DFT results

With r2SCAN with HSE06 band edges, we obtain for a Li interstitial defect in anatase (TiO2) (chemical potentials referenced to the elemental phases) (remark: a lower state may be missing; not checked against measurements) a formation energy (EF = Eg/2) of -3.43 eV and a ground-state defect charge for EF − EV = Eg/2 of 1 e.
With rev-vdW-DF2 with HSE06 band edges, we obtain for a Gd-on-W substitution in 2H-WS2 [P6_3/mmc, hexagonal] (chemical potentials referenced to the elemental phases) (remark: not converged with the cell's size; the guest's 4f shell is frozen; not checked against measurements) a formation energy (EF = Eg/2) of 0.41 eV and a ground-state defect charge for EF − EV = Eg/2 of -1 e.